formula  space group  functional  volume [Å^3/atom]
CoFe$_3$  P4/mmm  GGA-PBEsol  11.0